Simulation summary

Within DFT (PBEsol), a sheet of ReSSe (on the lattice of WSSe) is found to have a work function of 4.27 eV.

A sheet of TaMoS4 was studied in DFT (PBEsol), where its work function equals 5.98 eV.

Within DFT (PBE), a sheet of HfSnSe2Te2 (remark: doubtful) is found to have a work function of 5.42 eV.

A nanosheet of Sn₃VS₈ was studied in DFT (PBEsol) (remark: doubtful: a missing or small moment may come from starting with too little spin, or none), where its work function equals 6.09 eV.

Within DFT (r2SCAN), a nanosheet of In₂Te₃ is found to have a work function of 5.65 eV.

A nanosheet of CuCl₂ (uniaxially strained in-plane by -3%, normal to a shortest lattice vector) was studied in DFT (PBE), where its work function equals 6.48 eV.

A nanosheet of Hf₄Se₃S₃Te₂ was studied in HSEsol (remark: doubtful), where its work function equals 5.23 eV.

A sheet of SnSiTe was studied in hybrid DFT (HSE06) (remark: doubtful: this k-mesh is coarse for a metal), where its work function equals 5.00 eV.

A nanosheet of VPBr (isotropic in-plane strain of -1%) was studied in DFT (PBEsol) (remark: doubtful), where its work function equals 4.09 eV.

Within DFT (PBE), a sheet of Nb3I8 is found to have a work function of 4.14 eV.

Within DFT (LDA), a sheet of CoC2N2S2 (+3% biaxial strain in its plane) is found to have a work function of 4.80 eV.

A sheet of Y2CNIBr was studied in DFT (PBEsol) (remark: doubtful), where its work function equals 4.63 eV.

Within DFT (PBE), a nanosheet of ReMoSe₄ is found to have a work function of 4.30 eV.

A sheet of TiMoTe4 (-2% uniaxial strain along a shortest lattice vector) was studied in DFT (PBEsol) (remark: doubtful), where its work function equals 4.98 eV.

Within DFT (PBE), a sheet of SbPbPCl (remark: doubtful) is found to have a work function of 3.80 eV.

A nanosheet of WTaS₂Se₂ was studied in DFT (PBE) (remark: doubtful), where its work function equals 5.72 eV.

Within DFT (PBEsol), a nanosheet of SnMoS₄ is found to have a work function of 5.70 eV.

Within DFT (PBE), a nanosheet of NbTe₂ (isotropic in-plane strain of +2.4%) is found to have a work function of 5.13 eV.

Within DFT (PBEsol), a sheet of C (+1.2% biaxial strain in its plane) (remark: doubtful) is found to have a work function of 4.41 eV.

A sheet of ZrTiTe4 (-1.5% biaxial strain in its plane) was studied in DFT (LDA), where its work function equals 5.05 eV.

Within DFT (LDA), a nanosheet of ZrSeTe (isotropic in-plane strain of +2%) is found to have a work function of 5.05 eV.

A nanosheet of FeCl₂ (in the MgCl₂ lattice) was studied in hybrid DFT (HSE06) (remark: doubtful: this k-mesh is coarse for a metal), where its work function equals 5.61 eV.

A sheet of WReSe4 (+2.4% biaxial strain in its plane) was studied in DFT (LDA), where its work function equals 5.11 eV.

A sheet of WReS4 was studied in DFT (r2SCAN), where its work function equals 4.19 eV.

Within PW91, a nanosheet of HfTe₂ (isotropic in-plane strain of +2%) (remark: doubtful) is found to have a work function of 4.78 eV.

Within WC, a nanosheet of SnTi₃Se₈ is found to have a work function of 5.37 eV.

Within AM05, a sheet of NbSSe (+3% biaxial strain in its plane) is found to have a work function of 5.77 eV.

A nanosheet of MoSeTe was studied in MS2, where its work function equals 4.79 eV.

Within DFT (LDA), a nanosheet of SnTaS₄ is found to have a work function of 5.71 eV.

Within DFT (PBE), a nanosheet of FeRuBr₆ (isotropic in-plane strain of +0.8%) (remark: doubtful) is found to have a work function of 5.70 eV.

Within HSEsol, a nanosheet of GaAgSSe (in the InGaSSe lattice) (remark: doubtful: this k-mesh is coarse for a metal) is found to have a work function of 5.00 eV.

A sheet of Ta4SeTe was studied in DFT (PBEsol), where its work function equals 3.87 eV.